We ran r2SCANh on Ba24CGe7O40 [I-4m2] and found that its net magnetic moment μ is 0.00 Bohr magnetons per atom.

When Cd4S6Si [Cc] is calculated with HSE06, the net magnetic moment μ is 0.00 Bohr magnetons per atom.

When Ta2Nb2Ru [R-3m] is calculated with r2SCAN, the net magnetic moment μ is 0.00 Bohr magnetons per atom.

We ran r2SCAN on CdCu2O4Si [Pc] and found that its net magnetic moment μ is 0.00 Bohr magnetons per atom.

When AlPd4 [P213] is calculated with r2SCAN+rVV10, the net magnetic moment μ is 0.00 Bohr magnetons per atom.

When Ag2Se2Sr [P-3m1] is calculated with r2SCAN, the net magnetic moment μ is 0.00 Bohr magnetons per atom.

We ran r2SCAN+U on lithium manganese(III) oxide (LiMnO2) [Pmmn] and found that its net magnetic moment μ is 0.00 Bohr magnetons per atom.

When Ba3Ti3O8 [Cmcm] is calculated with HSE06, the net magnetic moment μ is 0.00 Bohr magnetons per atom.